Task: estimate the transition-state theory on r2SCAN+rVV10 result for the etch step (*O)SiF3 + HF(g) + HF(g) → *OH + HF(g) + SiF4(g) (HF breaking the last Si-O back bond, with a second HF as the proton's relay; once the site has reacted with 2 HF) on α-cristobalite SiO2(101) surface with a coverage of 4.9 F/nm² (cell area 1.63 nm²) (remark: this method missed its lab check on barriers; a lower adsorbed state, with the proton already passed, may exist).
Answer: log10(k/s⁻¹) for barrier crossing from the adsorbed state at 25 °C -7.8, log10(k/s⁻¹) for barrier crossing from the adsorbed state at 250 °C 0.6 and log10(k/s⁻¹) for barrier crossing from the adsorbed state at 600 °C 5.0

Q: What does transition-state theory on HSE06-D3(BJ)//r2SCAN+rVV10 with a ωB97M-V cluster correction give for the reaction Ge2H6(g) → GeH3* + GeH3* (dissociative adsorption) at the two atoms of one dimer (bare Si and bare Si) on Cl/Si(001)-(2×1), Cl-covered everywhere but the reaction site (2.36 nm² supercell) (remark: r2SCAN+rVV10 missed its lab check on barriers; a lower path may exist)?
A: The log10(k/s⁻¹) from the adsorbed state at 800 °C is 8.0 and the log10(k/s⁻¹) from the adsorbed state at 1000 °C is 8.8.

Q: What does transition-state theory on r2SCAN+rVV10 give for the reaction H* + H* → H2(g) (recombinative desorption) with one atom from each of two neighbouring top atoms that aren't dimerised (GeH-H and GeH-H) on H-covered Si(001)-2×1, with its top three layers of Ge (2.36 nm² supercell) (remark: this method missed its lab check on barriers; a lower path may exist)?
A: The log10(k/s⁻¹) at 400 °C is -0.4, the log10(k/s⁻¹) at 600 °C is 3.3, the log10(k/s⁻¹) at 800 °C is 5.6 and the log10(k/s⁻¹) at 1000 °C is 7.2.